DFT results

[r²SCAN] LaRu₄P₁₂ (Im-3), neutral Ru_P, 34 atoms per supercell, pure elements as reference: ΔEf = 3.08 eV
[PBEsol] GaBSb₂ (R3m), neutral V_Sb (next to 3 B and 1 Ga), 28 atoms per supercell, pure elements as reference: ΔEf = 0.60 eV
[PBE] Cu₃N (Pm-3m), neutral V_Cu, supercell of 32 atoms, under nitrogen-rich conditions (remark: doubtful: it includes the strain energy of another functional's geometry): ΔEf = 0.53 eV
[PET-OMat-S (machine-learned potential)] Ta₂CoNiSi₂ (R3m), neutral Co_Ni, 24 atoms per supercell, pure elements as reference: ΔEf = -0.86 eV
[MACE-MPA-0 (machine-learned potential)] HfZr2N3 (I4/mmm), neutral Zr vacancy, 30-atom cell, from the pure elements: ΔEf = 2.49 eV
[PBE] zinc-blende InAs (F-43m), neutral In vacancy, 32-atom cell, In-rich: ΔEf = 3.40 eV
[PET-OMat-S (machine-learned potential)] Zn₄S₃Se (P3m1), neutral V_Zn (site 4 of 4), 32 atoms per supercell, pure elements as reference: ΔEf = 3.81 eV
[PBE] Ga₅AlAs₆ (R3), neutral As_Al, 48 atoms per supercell, pure elements as reference: ΔEf = 2.13 eV
[PBE] HfZr₃O₈ (Amm2), neutral Zrᵢ, 24 atoms per supercell, pure elements as reference (remark: doubtful): ΔEf = 3.48 eV
[PET-OMat-S (machine-learned potential)] CdMnTe2 (Cm), neutral Te vacancy (next to 1 Cd and 3 Mn), 32-atom cell, from the pure elements: ΔEf = 2.95 eV
[r²SCAN] Al₃In (I4/mmm), neutral V_In, supercell of 36 atoms, under indium-rich conditions (remark: doubtful: it includes the strain energy of another functional's geometry): ΔEf = 0.50 eV
[PET-MAD-S 1.6 (machine-learned potential)] ThPt₂Si₂ (Immm), neutral Si_Pt, biaxially strained by -1.2% in the (100) plane, supercell of 25 atoms, pure-element chemical potentials: ΔEf = 2.10 eV